Formula, Symmetry, Theory, Calculated lowest direct bandgap [eV]
CdSiAsP, #24, HSE06, 1.83